Crystal  Space group  Case  Functional  Remark  Magnetic moment per atom [μB/atom]
tetragonal MnCoAl  P4/nmm, #129  -  N12  -  0.50
rhombohedral Ca$_{2}$MnI$_{6}$  R$\bar{3}$, #148  nanosheet, 1L nanosheet  HSE06 hybrid DFT  -  0.56
TiAu3Zn2  P4/mmm  (110) surface, 6.5 Å film  DFT (PBEsol)  -  0.00
orthorhombic PuAl$_{4}$  Imma, #74  -  DFT (PBEsol)  not the ground state  1.10